Simulation summary

Q: What does r²SCAN give for the (110) cubic Ru₂SiZr surface in Fm3̄m?
A: The surface energy is 2.22 J/m².

Task: estimate the r²SCAN+rVV10 result for the (112) surface of VGaAl2 in I4/mmm.
Answer: surface energy 1.46 J/m²

Task: estimate the r²SCAN result for the (101̄1) hexagonal O₁₃Sr₅V₃ surface in P6̄ (remark: may be polar).
Answer: surface energy 0.74 J/m²

Task: estimate the r²SCAN result for the (0001) hexagonal Al₂IrNb₃ surface in P6/mmm.
Answer: surface energy 2.37 J/m²

Task: estimate the r²SCAN result for the (211) surface of Zr3RuOs2B3 in Pmma.
Answer: surface energy 2.78 J/m²

Q: What does r²SCAN give for the (011) triclinic AsHf₇O₁₆ surface in P1?
A: The surface energy is 1.28 J/m².

Q: What does r²SCAN+rVV10 give for the (114) tetragonal Al₃P₂Sb surface in I4̄m2?
A: The surface energy is 1.10 J/m².

Q: What does r²SCAN+rVV10 give for the (011) orthorhombic C₂N₄Sn surface in Pbcn?
A: The surface energy is 0.72 J/m².

Q: What does r²SCAN give for the (112) tetragonal Al₂C₂Nb₃ surface in I4/mmm?
A: The surface energy is 1.71 J/m².

Q: What does r²SCAN give for the (100) monoclinic SnTe₃ surface in P2₁?
A: The surface energy is 0.15 J/m².

Task: estimate the r²SCAN result for the (211) cubic CuGaSr surface in P2₁3.
Answer: surface energy 0.90 J/m²

Task: estimate the r²SCAN result for the (701) surface of Sn5O6 in C2/c.
Answer: surface energy 0.47 J/m²

Q: What does r²SCAN give for the (110) triclinic La₄O₁₆PV₃ surface in P1?
A: The surface energy is 0.56 J/m².

Q: What does r²SCAN give for the (101) tetragonal BeLa₂Li₄O₈Si surface in P4̄2m?
A: The surface energy is 0.86 J/m².

Task: estimate the r²SCAN result for the (211) surface of Pb16HgZr15O48 in P1.
Answer: surface energy 1.02 J/m²

Task: estimate the r²SCAN result for the (101) monoclinic AgO₁₂Pd₇ surface in P2/m.
Answer: surface energy 1.37 J/m²

Task: estimate the r²SCAN result for the (110) monoclinic CuPd₂Te₂ surface in C2.
Answer: surface energy 0.37 J/m²

Task: estimate the r²SCAN result for the (110) orthorhombic Si₂Ta₃W surface in Fmm2.
Answer: surface energy 2.64 J/m²

Task: estimate the r²SCAN result for the (21-30) surface of hexagonal-diamond Ge in P63/mmc.
Answer: surface energy 1.03 J/m²
Measurements on Ge (Fd-3m) find a surface energy of 1.06 J/m² ({111} implied).

Q: What does r²SCAN give for the (103) surface of LaHf2Ir2 in I4/mmm?
A: The surface energy is 1.63 J/m².

Q: What does r²SCAN give for the (312) surface of Ti3Os5Ge2 in I4/m?
A: The surface energy is 2.66 J/m².

Q: What does r²SCAN+rVV10 give for the (0001) trigonal C₉Cs₄O₆Zr₁₂ surface in P3̄?
A: The surface energy is 0.08 J/m².

Task: estimate the r²SCAN+rVV10 result for the (210) surface of CsAgHfTe3 in P21/m.
Answer: surface energy 0.39 J/m²

Q: What does r²SCAN+rVV10 give for the (112) tetragonal Br₄CdPb surface in I4₁/a?
A: The surface energy is 0.27 J/m².